crystal; space group; theory; result
RbScGeSe3; P21/m; r2SCAN+rVV10; "Se 4p orbital occupancy per atom 4.7; DOS-weighted average of E − E_VBM over occupied Se 4p states -2.56 eV"
Na4In3AlS8; R-3m; r²SCAN; "In 5s orbital occupancy per atom 0.9; DOS-weighted average of E − E_VBM over occupied In 5s states -5.61 eV; In 5p orbital occupancy per atom 1.6; Al 3p orbital occupancy per atom 1.6; S 3p orbital occupancy per atom 4.9; DOS-weighted average of E − E_VBM over occupied S 3p states -1.79 eV"
NiPdSn; P21/m; r²SCAN; "Sn 5p orbital occupancy per atom 2.7; occupied Sn 5p band center relative to the Fermi level -3.90 eV"
La3Au2Ge2; C2/m; r²SCAN; "La 5d orbital occupancy per atom 2.1; occupied La 5d band center relative to the Fermi level -2.36 eV; La 4f orbital occupancy per atom 0.2; occupied La 4f band center relative to the Fermi level -1.97 eV; Au 5d orbital occupancy per atom 9.5; occupied Au 5d band center relative to the Fermi level -5.12 eV"
Ag6GaAl5; C2/m; r²SCAN; "Ag 4d orbital occupancy per atom 9.8; occupied Ag 4d band center relative to the Fermi level -5.68 eV; Ga 4s orbital occupancy per atom 1.3; occupied Ga 4s band center relative to the Fermi level -6.22 eV; Ga 4p orbital occupancy per atom 2.4; occupied Ga 4p band center relative to the Fermi level -3.95 eV"
Ba2AgAu3In4; P-4m2; r²SCAN; "Ba 5p orbital occupancy per atom 6.0; occupied Ba 5p band center relative to the Fermi level -13.79 eV; Ag 4d orbital occupancy per atom 9.8; occupied Ag 4d band center relative to the Fermi level -5.06 eV; Au 5d orbital occupancy per atom 9.6; occupied Au 5d band center relative to the Fermi level -4.70 eV"
C10H18P2Sn; C2/c; r2SCAN+rVV10; "Sn 5s orbital occupancy per atom 1.8; DOS-weighted average of E − E_VBM over occupied Sn 5s states -4.58 eV; Sn 5p orbital occupancy per atom 1.8; DOS-weighted average of E − E_VBM over occupied Sn 5p states -1.37 eV; C 2p orbital occupancy per atom 3.3; DOS-weighted average of E − E_VBM over occupied C 2p states -5.17 eV"
Zr5Ge4; P63/mcm; r²SCAN; "Zr 4d orbital occupancy per atom 3.1; occupied Zr 4d band center relative to the Fermi level -1.92 eV; Ge 4s orbital occupancy per atom 1.3; occupied Ge 4s band center relative to the Fermi level -8.73 eV; Ge 4p orbital occupancy per atom 3.0; occupied Ge 4p band center relative to the Fermi level -2.71 eV"
Ca2Au3InAl4; P-4m2; r²SCAN; "Au 5d orbital occupancy per atom 9.6; occupied Au 5d band center relative to the Fermi level -5.50 eV; In 5s orbital occupancy per atom 1.1; occupied In 5s band center relative to the Fermi level -6.38 eV; In 5p orbital occupancy per atom 2.5; occupied In 5p band center relative to the Fermi level -3.46 eV"
SbO(PO4); Fddd; r²SCAN; "O 2p orbital occupancy per atom 5.0; DOS-weighted average of E − E_VBM over occupied O 2p states -2.52 eV"
Ag8Au4Bi; Pmm2; r²SCAN; "Ag 4d orbital occupancy per atom 9.9; occupied Ag 4d band center relative to the Fermi level -4.66 eV; Au 5d orbital occupancy per atom 9.8; occupied Au 5d band center relative to the Fermi level -4.25 eV; Bi 6s orbital occupancy per atom 1.9; occupied Bi 6s band center relative to the Fermi level -11.20 eV"
C12H15O2S4Sb; P-1; r2SCAN+rVV10; "C 2p orbital occupancy per atom 2.8; DOS-weighted average of E − E_VBM over occupied C 2p states -4.74 eV; O 2p orbital occupancy per atom 4.2; DOS-weighted average of E − E_VBM over occupied O 2p states -5.30 eV; S 3p orbital occupancy per atom 4.2; DOS-weighted average of E − E_VBM over occupied S 3p states -2.01 eV"